Computed values

1. ordered Sn0.5Ge0.5Te (R-3m): r²SCAN+rVV10 formation energy -0.14 eV per atom
2. BeHg3Te4 (I-42m): r2SCAN meta-GGA Frohlich coupling (hole) 0.61, Frohlich coupling (electron) 0.24
3. monoclinic bismuth scandium oxide, Bi 4f, reference: bismuth, in space group 166: r2SCAN meta-GGA binding energy from the valence band top 157.03 eV, binding energy shift 0.03 eV, initial state part of the shift -1.23 eV, screening part of the shift 1.26 eV
4. Bi2MgBa2 (Ibam): HSE06 + spin-orbit coupling undoped carriers of each sign (300 K) 6.1e+14 per cm³, undoped carriers of each sign (600 K) 3e+17 per cm³, undoped carriers of each sign (900 K) 3.5e+18 per cm³
5. SrZrGeO5 (C2/c): r2SCAN meta-GGA nearest neighbours (Ge–O) 1.76 Å, nearest neighbours (Zr–O) 2.01 Å, nearest neighbours (Sr–O) 2.39 Å
6. chalcopyrite AGS (I-42d): r²SCAN + spin-orbit coupling undoped Seebeck coefficient with scattering by density of states (900 K) -846 μV/K
7. ULa6O12 (R-3): r2SCAN meta-GGA vibrational free energy (50 K) 51 meV/atom, vibrational free energy (100 K) 48 meV/atom, vibrational free energy (200 K) 36 meV/atom, vibrational free energy (298 K) 15 meV/atom, vibrational free energy (600 K) -88 meV/atom, vibrational free energy (1000 K) -283 meV/atom
8. Ag3NSeO3 (R3c), Ag 3d5/2: HSE06 hybrid DFT binding energy from the valence band top 364.78 eV
9. PbS3 (P2_1/m), mobile electrons: HSE06 + spin-orbit coupling Seebeck coefficient at 600 K (doping 1e+18 per cm³) -494 μV/K, Seebeck coefficient at 600 K (doping 1e+19 per cm³) -308 μV/K, Seebeck coefficient at 600 K (doping 1e+20 per cm³) -140 μV/K, Seebeck coefficient at 600 K (doping 1e+21 per cm³) -42 μV/K
10. SeS (selenium monosulfide) (C2): r2SCAN meta-GGA powder d 26.8 pm/V, largest d with pump and harmonic polarised alike 48.3 pm/V, Miller ratio 0.171 pm/V
11. CuInSnSe4 (I-4): r²SCAN+rVV10 rms displacement at 298 K (Cu, c) 0.136 Å, rms displacement at 298 K (Cu, perpendicular to c) 0.143 Å, rms displacement at 298 K (In, c) 0.119 Å, rms displacement at 298 K (In, perpendicular to c) 0.116 Å, rms displacement at 298 K (Sn, c) 0.101 Å, rms displacement at 298 K (Sn, perpendicular to c) 0.119 Å
12. Pd3NaSi2 (Imm2): r²SCAN + spin-orbit coupling (remark: The undoped crystal's own electrons and holes change the coefficient by 10 μV/K or more up to 10²¹ per cm³ at 300 K, up to 10²¹ at 600 K and up to 10²¹ at 900 K, and the second set's often at heavier doping and lower temperature too. Those values, of which some even have their sign reversed, hang on the overlap, and on giving electrons and holes the same relaxation time. HSE06 gives these bands no gap) undoped Seebeck coefficient (c, 300 K) 0 μV/K, undoped Seebeck coefficient (c, 600 K) 3 μV/K, undoped Seebeck coefficient (c, 900 K) 5 μV/K
13. BaSrZnWO6 (F-43m): r2SCAN meta-GGA mean electronic permittivity 4.47
14. alpha-dinickel orthosilicate: r²SCAN+U and HSE06 electronic permittivity 3.52, ionic permittivity 3.65, refractive index 1.88, birefringence 0.056, reflectance below the gap 0.093, electronic polarisability 7.74 Å³ per formula unit [experiment: refractive index = 2.019 (orthorhombic, at 589 nm, greatest principal value)]
15. TaO2 (tantalum(IV) oxide) (I4_1/a), positive charge carriers (holes): r²SCAN + spin-orbit coupling (remark: The undoped crystal's own electrons and holes change the coefficient by 10 μV/K or more up to 10¹⁹ per cm³ at 600 K and up to 10²⁰ at 900 K, and the second set's often at heavier doping and lower temperature too. Those values, of which some even have their sign reversed, hang on the gap, and on giving electrons and holes the same relaxation time. r2SCAN usually makes a gap too narrow. HSE06 gives these bands a gap of 1.32 eV; The holes are so heavy that they may hop rather than move in bands, which the calculation assumes) Seebeck coefficient at 600 K (doping 1e+18 per cm³) -124 μV/K, Seebeck coefficient at 600 K (doping 1e+19 per cm³) 509 μV/K, Seebeck coefficient at 600 K (doping 1e+20 per cm³) 401 μV/K, Seebeck coefficient at 600 K (doping 1e+21 per cm³) 215 μV/K
16. L12 Pt3Er: r2SCAN meta-GGA (remark: without LO-TO splitting) highest zone-center phonon frequency 165 cm⁻¹